crystal & system & theory & remark & ¹⁷O quadrupole coupling C_Q (eQV_zz/h) [MHz] & EFG asymmetry parameter η \\
\hline
low-density a-InGaZnO₄ model with ρ = 4.75 g·cm⁻³ & O atom (bonded to 1 In and 3 Zn at 1.97 to 2.12 Å), non-defective cell, melt-quench realization 2 & r²SCAN & such values missed their lab check; a learned potential made the glass & -2.26 & 0.68 \\